r2SCAN run on CdTe (cadmium(II) telluride), Sb substituting for Cd (Sb_{Cd}), total magnetic moment 1 μB for q = +2 and 0 μB for q = +1 (remark: one charge would lose its carrier to a band; such values missed their lab check) finished: reorganisation energy λ for q = +2, starting at the q = +1 equilibrium geometry = 0.16 eV, HR factor, q = +2, starting at the q = +1 geometry = 12, effective harmonic phonon energy of the q = +2 potential energy curve in the +2/+1 configuration coordinate diagram = 12 meV, reorganisation energy λ for q = +1, starting at the q = +2 equilibrium geometry = 0.20 eV, HR factor, q = +1, starting at the q = +2 geometry = 15, effective harmonic phonon energy of the q = +1 potential energy curve in the +2/+1 configuration coordinate diagram = 13 meV